Simulation summary

Within DFT-PBEsol, N on the O site (N_O) (6-fold site) in tetragonal strontium nickel tungstate (N doping level: 8.33%) is found to have a total spin moment ms of the cell of 3 Bohr magnetons and a maximum spin magnetic moment on a single atom of 1.293 Bohr magnetons.
As substituting for Se in MoSSe (space group P-6m2) (1 in 8) was studied in hybrid DFT (HSE06) (remark: doubtful), where its total spin moment ms of the cell equals 0.500 Bohr magnetons and its maximum spin magnetic moment on a single atom equals 0.079 Bohr magnetons.
A neutral In vacancy defect (Vac_In) in ScInAl₂O₆ (scandium indium aluminum oxide) (space group R3) (supercell size: 40 atoms) was studied in DFT-PBEsol, where its total spin moment ms of the cell equals 3 Bohr magnetons and its maximum spin magnetic moment on a single atom equals 0.441 Bohr magnetons.
Within DFT (LDA), Hf substituting for Lu in GeLuScTiO6 (space group R3) (1 in 4) is found to have a total spin moment ms of the cell of 0.995 Bohr magnetons and a maximum spin magnetic moment on a single atom of 0.189 Bohr magnetons.